Calculated properties

LDA predicts that CsNCO (R3m, No. 160) has a heat of formation of -1.09 eV/atom. PET-OMat-S (machine-learned potential) gives Ta2Ir (I4/mcm, No. 140) a heat of formation of -0.43 eV/atom. r2SCAN+D3(BJ) predicts that Sr2AuAs (Fm-3m, No. 225) has a heat of formation of -1.13 eV/atom. BLYP predicts that Rh3CuIn4 (P4/mmm, No. 123) (remark: doubtful: it includes the strain energy of another functional's geometry) has a heat of formation of -0.06 eV/atom. LDA predicts that Hf3VC4 (Pm-3m, No. 221) has a heat of formation of -0.76 eV/atom. HSE predicts that Au7Pt (Fm-3m) (remark: doubtful: it includes the strain energy of another functional's geometry) has a heat of formation of 0.00 eV/atom. r²SCAN gives Sc2Ga2AlAs5 (I-4m2, No. 119) a heat of formation of -0.69 eV/atom. optB88-vdW predicts that Mg3Hg3Se2S4 (Cm, No. 8) (remark: doubtful: it includes the strain energy of another functional's geometry) has a heat of formation of -0.83 eV/atom. MACE-MPA-0 (machine-learned potential) predicts that ordered Ga0.75Al0.25P0.25Sb0.75 (R3m, No. 160) has a heat of formation of -0.19 eV/atom. PET-MAD-S 1.6 (machine-learned potential) gives CsIn5Bi2 (P3m1, No. 156) a heat of formation of -0.07 eV/atom. optB88-vdW predicts that SrAs2Se2S2 (P1) has a heat of formation of -0.74 eV/atom. N12 gives Cs4TeSeS4 (Cm) (remark: doubtful: it includes the strain energy of another functional's geometry) a heat of formation of -0.76 eV/atom. AM05 gives CsBeCl3 (C2/m, No. 12) (remark: doubtful: it includes the strain energy of another functional's geometry) a heat of formation of -1.68 eV/atom. optB86b-vdW gives MgCd2Te3 (Cmc21, No. 36) a heat of formation of -0.53 eV/atom. r²SCAN gives TiNi4Au (F-43m) a heat of formation of -0.30 eV/atom. RPA@r2SCAN predicts that delafossite CuGaO2 (R-3m, No. 166) has a heat of formation of -1.58 eV/atom. WC gives MgHf3As4 (Pm-3m, No. 221) a heat of formation of -0.88 eV/atom. r2SCAN+D3(BJ) predicts that HfSnSe2Te2 (Pm) has a heat of formation of -0.74 eV/atom. SCAN predicts that In2SSeTe (P21/m, No. 11) (remark: doubtful: it includes the strain energy of another functional's geometry) has a heat of formation of -0.50 eV/atom. r²SCAN predicts that ordered CsPbICl1.5Br0.5 (Amm2, No. 38) has a heat of formation of -1.60 eV/atom. GGA-PBEsol gives PbZnSe2 (Pmn21, No. 31) a heat of formation of -0.50 eV/atom. TPSS predicts that PbCd2Se3 (Imm2, No. 44) (remark: doubtful: it includes the strain energy of another functional's geometry) has a heat of formation of -0.50 eV/atom. PET-MAD-S 1.6 (machine-learned potential) predicts that HfTa2V3C6 (P4/mmm, No. 123) has a heat of formation of -0.66 eV/atom. revTPSS predicts that Zr3ScAu4 (I4mm, No. 107) (remark: doubtful: it includes the strain energy of another functional's geometry) has a heat of formation of -0.56 eV/atom.